{"compound": "Si dangling bond back-bonded to three C atoms near the SiO2/4H-SiC(1-100) interface", "system": "0.4 Å deep in the 4H-SiC, measured from interface 2", "method": "TASK", "remark": "one site in one model; a nearby site is lower; a lower state of another sort isn't counted; the same calculation in HSE06 failed its lab check", "(+1/0) charge transition level above the VBM of 4H-SiC [eV]": 2.33, "(0/-1) charge transition level above the VBM of 4H-SiC [eV]": 2.73}